Simulation summary

Calculations on monoclinic lead zirconium titanium oxide Pb3ZrTi2O9 (Pm, monoclinic) (+1.6% biaxial strain in the (010) plane) with SevenNet-l3i5+D3(BJ) (machine-learned potential) yield an atomic volume of 13.8 Å^3/atom.
Calculations on hexagonal lanthanum platinum boride LaPt2B (P6222, hexagonal) (+1.5% biaxial strain in the (0001) plane) with PBE yield a N(E) within ~0.4 eV of EF of 0.345 states/eV per atom, an energy difference ΔE with respect to the unstrained lattice of 3.688 meV/atom and a mean biaxial stress (tension positive) of 2.117 GPa.